{"formula": "thermal ALD of ScSi on Sc/Si-terminated ScSi(010) (axes c < a < b) from Sc(Me-amd)Cp2, then SiH3Cl", "case": "doses: 10 Pa for 2 s then 100 Pa for 10 s, with 5 s purges, Me-amd: N,N'-dimethylacetamidinate", "xc": "a mean-field microkinetic model on rev-vdW-DF2 (worse than guessing on published processes)", "remark": "this model missed its lab check; the model has no silicide that is richer in Si; the precursor already loosens a ligand as it lands; the model has no sink for the precursor's carbon, so any that stays limits growth; no growth of ScSi, with solid SiC favoured; that may be false, as this functional puts deposition too far uphill", "net Sc growth per cycle at 100 °C [atoms/nm²]": 0.00, "net Sc growth per cycle at 200 °C [atoms/nm²]": 0.00, "net Sc growth per cycle at 300 °C [atoms/nm²]": 0.0050, "net Sc growth per cycle at 400 °C [atoms/nm²]": 0.00}